compound  system  theory  remark  reaction energy (electronic) [eV]  Gibbs reaction energy at 200 °C, all gases at 1 bar each [eV]  Gibbs reaction energy at 300 °C, all gases at 1 bar each [eV]  Gibbs reaction energy at 400 °C, all gases at 1 bar each [eV]
the reaction Mo(acac)3(g) + 15/4 CH3OH(g) → Mo(s) + 39/4 CO(g) + 9 CH4(g)  acac: acetylacetonate  optB88-vdW//rev-vdW-DF2  this method missed its lab check, putting depositions too far uphill  6.50  -4.58  -6.62  -8.63
the reaction RhF6(g) + 3 HCOOH(g) → Rh(s) + 3 CO2(g) + 6 HF(g)  -  r2SCAN+rVV10//rev-vdW-DF2  this method missed its lab check, putting depositions too far uphill  -7.09  -10.43  -11.08  -11.74
reaction RuCl4(g) + Si2H6(g) → Ru(s) + 2 SiCl2(g) + 3 H2(g)  -  rev-vdW-DF2  this method missed its lab check, putting depositions too far uphill  -2.43  -4.35  -4.71  -5.07
reaction Ir(EtCp)(chd)(g) + 9/2 H2(g) → Ir(s) + 13/2 C2H4(g)  chd: 1,3-cyclohexadiene  optB88-vdW//rev-vdW-DF2  this method missed its lab check, putting depositions too far uphill  0.86  -0.47  -0.83  -1.18